| formula | space group | functional | remark | energy of mixing from Zr4P3O and Hf4P3O in the Cmmm structure [meV/atom] |
|---|---|---|---|---|
| orthorhombic Hf3ZrP3O | Imma | GAM | doubtful: it includes the strain energy of another functional's geometry | -2.047 |